First-principles data

monoclinic Ga2O3, defect pair of zinc substituting for gallium and chlorine substituting for oxygen, charge +1, spin 1/2, on the Ga site with 4 O at a mean 1.84 Å and the O site with 3 Ga at a mean 1.91 Å, about C1 symmetry, nucleus: Ga with 4 O at 1.81 to 1.89 Å, 3.26 Å from the atom with the most spin; r2SCAN on HSE06 geometries (remark: the isotropic part lacks core polarization; in a test radical the isotropic part was over 25% off the all-electron value); gallium-69 contact hyperfine constant: -40.0 MHz; b(⁶⁹Ga) (axial hf term, A∥ = a + 2b): -0.77 MHz
H adsorbed on clean GaAs(110), coverage 3.0 nm⁻², removal of one surface atom as GaH3(g), lateral cell area of 1.35 nm²; RPBE//r2SCAN+rVV10 (remark: not checked against measurements; an upper bound); removal energy at the easiest site found, with any ligands taken from the surface: 2.78 eV